DFT results

| Formula | Symmetry | System | Theory | Result |
|---|---|---|---|---|
| Mn₀.₂₅Nb₀.₇₅NiP | Pnma, No. 62 | random-alloy phase | DFT (r2SCAN) | mean abs. μ_spin in Mn spheres 3.59 Bohr magnetons |
| CaCN₂(0 1 1) surface | Pnma, No. 62 | N-terminated, with CaC beneath | DFT (r2SCAN) | surface energy γ 0.5 J m-2 |
| TaNiB(0 1 0) surface | Cmcm, No. 63 | Ni-terminated, with Ta beneath | DFT (r2SCAN) | tensile surface stress τ averaged over in-plane directions 3.3 N/m |
| MgCd₂Te₃ | Cc, No. 9 | H interstitial (Hᵢ) | DD-RSH-CAM | (+1/-1) charge transition level above the VBM 1.44 eV; (+1/-1) charge transition level below the CBM 1.19 eV |